Calculated properties

1. Ga2O7Si2 [#12], substitutional lead impurity at the gallium site, 1/8 substitution: WC net magnetic moment of the simulation cell (spin only) 0.998 μB, largest on-site spin moment 0.263 μB
2. BaPdN [P42/mmc]: r2SCAN+SOC density of electronic states g(E) within roughly 0.4 eV on either side of the Fermi level 0.426 states/eV per atom